Within HSE06, the (11-20) face of LuO2Rb (space group P63/mmc) (8.5 Å slab) is found to have a surface energy γ of 0.93 J m⁻².

Neutral interstitial boron (B_{i}) in AsHfRh (space group Pnma) (24 atoms per supercell, pure elements as reference) was studied in HSE06 (remark: doubtful: it includes the strain energy of another functional's geometry), where its formation energy equals 2.89 eV.

Neutral interstitial scandium (Sc_{i}) in BiSb2Sc4 (space group I-42d) (28 atoms per supercell, pure elements as reference) was studied in SOGGA (remark: doubtful: it includes the strain energy of another functional's geometry), where its formation energy equals 2.12 eV.

The (10-10) surface of Hf3Au2CuAl3 (space group P-62m) (17.5 Å film) was studied in PBEsol, where its vacuum work function equals 4.13 eV.

CoIrV (space group P63/mmc) was studied in r²SCAN+SOC, where its mean density of states in a window of roughly ±0.4 eV centred on E_F equals 0.701 states/eV per atom.

CoNb6Rh (space group Pm-3) was studied in HSE06, where its K_0 equals 220 GPa.

CaAu2GeS4 (space group I222) was studied in r²SCAN, where its mean atomic volume equals 24.0 A^3/atom.

Within r²SCAN+D4, the (11-20) face of HgO2Zn (space group R-3m) (4.8 Å slab) is found to have a conduction band minimum below the vacuum level of 4.02 eV.